Simulation summary

We ran r²SCAN+rVV10 with HSE06 band edges on a film of Tl(0001) on tetragonal zirconia-type ZrO2(101) and found that its electron Schottky barrier is 1.11 eV.

We ran r²SCAN+rVV10 with HSE06 band edges on the tetragonal BaMoO4(001)/monoclinic La2Si2O7(001) interface and found that its hole barrier from the film into the substrate is -0.63 eV and its electron barrier from the substrate into the film is -2.05 eV.

When hexagonal Pm(0001) on an orthorhombic LaLuO3(111) substrate is calculated with r²SCAN+rVV10 with HSE06 band edges (remark: this method failed a lab check: a barrier's change between two metals on one substrate; 4f levels left out), the electron Schottky barrier is 2.09 eV and the hole Schottky barrier is 4.47 eV.

We ran HSE06 + SOC on Al0.8125Ga0.1875N/Al0.1875Ga0.8125N on Al0.1875Ga0.8125N(0001) and found that its electron barrier from the first layer into the second layer is -0.806 eV, its computed band gap Eg of the first layer is 4.765 eV and its computed band gap Eg of the second layer is 3.603 eV.